Computed values

Compound, Space group, System, Theory, Remark, Surface energy γ [J m⁻²]
PdCu5Ga2, Pbam, (041) surface, r2SCAN, -, 1.25
SrCoO2, Cmcm, (1 1 1) facet, r2SCAN, -, 0.87
Bi4As3Se, Pm, (1 1 0) facet, r2SCAN+rVV10, -, 0.44
WGeAs, C2/m, (2 0 -1) facet, LDA, -, 1.52
SrNb6O16, Amm2, (0 1 0) facet, r2SCAN, -, 1.15
HfNb4C4, I4/m, (001) surface, r2SCAN, -, 1.80
Zn2GaO2N, Cmc21, (1 0 0) facet, r2SCAN+rVV10, -, 1.15
V5GeSi2, I4/mcm, (1 1 4) facet, r2SCAN, -, 2.49
Ag2CdSiS4, Pmn21, (110) surface, r2SCAN+rVV10, -, 0.41
Ta3Co, Pm-3n, (1 1 0) facet, r2SCAN, -, 2.99
Pd6CuGa2, P42/mnm, (3 0 1) facet, r2SCAN, -, 1.42
Zn2SnGeAs4, I-4, (1 0 2) facet, r2SCAN+rVV10, -, 0.85
NaAu4In2, I4/mmm, (1 0 1) facet, r2SCAN, perhaps lowered by a distortion, 0.51
K6PdPb2, R-3m, (0001) surface, r2SCAN, -, 0.18
ZrFeP, Pnma, (210) surface, r2SCAN+rVV10, -, 1.91
Fe5Ir4, I4/mmm, (1 0 1) facet, r2SCAN, -, 2.47
HgNi2O4, I41/amd, (0 0 1) facet, r2SCAN+U+rVV10, -, 1.01
CaCu7P8N16, I-4, (114) surface, r2SCAN, -, 0.60
UNi4Zn, F-43m, (3 3 1) facet, r2SCAN, -, 2.03
SnH4, C2/c, (2 0 -1) facet, r2SCAN+rVV10, -, 0.09
SrPd2Tl2, Pnma, (0 1 3) facet, r2SCAN, -, 0.67
Ta3Al2N, P4132, (110) surface, r2SCAN+rVV10, -, 2.62
Sc2RhGa, P4/mmm, (0 0 1) facet, r2SCAN+rVV10, -, 1.74
PrGd7Ga8O24, Cm, (0 0 1) facet, r2SCAN, -, 1.41